DFT results

In dangling bond (back-bonded to two As and one O) near the Al2O3/In-terminated InAs(001) interface, 0.5 Å into the InAs from interface 2, the lower cation-terminated (001) face of InAs against Al2O3, Fermi level at the VBM of InAs, against H2 molecules | r2SCAN (remark: one site in one model; not checked against measurements) | E^f (q = 0), H-passivated site as reference 0.12 eV